CoIn₄ (space group Pm3̄m); r2SCAN; mean atomic volume: 24 Å^3/atom